{"compound": "tetragonal HfO6RuSn2", "space_group": "P4/mmm, #123", "method": "WC", "net magnetization [μB per atom]": 0.09}
{"compound": "CdBr2", "system": "sheet, on the lattice of CdCl2", "method": "DFT-PBE", "CBM depth below vacuum [eV]": 3.82}
{"compound": "orthorhombic Nb2O8VW", "space_group": "Cmm2, #35", "method": "SevenNet-l3i5 (machine-learned potential)", "remark": "without LO-TO splitting", "top zone-centre optical mode [1/cm]": 748}
{"compound": "rhombohedral BTO", "space_group": "R3m, #160", "system": "(0001) plane strained biaxially by +1.5%", "method": "DFT-PBEsol", "lowest zone-center optical phonon frequency (negative if imaginary) [1/cm]": 154.3, "average high-frequency dielectric constant": 5.802, "static refractive index n(0) averaged over directions": 2.409, "linear birefringence (e-ray index minus o-ray index)": -0.136, "lab value": "unstrained BaTiO3 (P4mm): electronic permittivity 5.76 (square of refractive index), refractive index 2.4 (average index), size of the birefringence 0.097 (single crystal, at 450 nm)"}
{"compound": "gamma′-AlNi3", "space_group": "Pm-3m, #221", "method": "DFT-PBEsol", "net magnetization [μB per atom]": 0.17, "lab value": "saturation moment per atom 0.0563 μB (magnetization measurement)"}
{"compound": "MoCo3", "space_group": "P-6m2", "system": "on the lattice of MoRu3", "method": "DFT-PBEsol", "net magnetization [μB per atom]": 1.10}
{"compound": "monoclinic Cr3N8Nb2Ti3", "space_group": "Pm, #6", "system": "(010) plane strained biaxially by +3.6%", "method": "DFT-r2SCAN", "net magnetization [μB per atom]": 0.41}
{"compound": "trigonal vanadium diiodide", "space_group": "P-3m1, #164", "method": "PBE+D3(BJ)", "atomic volume [Å³/atom]": 30.7}
{"compound": "GaGeSbTe4", "system": "atomically thin sheet, strained +1.2% along both in-plane axes", "method": "RPBE+SOC", "remark": "doubtful", "CBM depth below vacuum [eV]": 4.85}
{"compound": "gallium telluride", "system": "atomically thin sheet, at the lattice parameters of GaSe", "method": "DFT-PBEsol", "ionization potential (IP) [eV]": 4.37}
{"compound": "spinel CdIn2O4", "space_group": "Fd-3m", "system": "+2.25% biaxial strain in the (110) plane", "method": "DFT-PBE", "effective mass of electrons [mₑ]": 0.14}
{"compound": "tetragonal MgNbO6Ta", "space_group": "P4_2nm, #102", "method": "HSE06@PBE", "calculated direct gap Eg,dir [eV]": 4.453}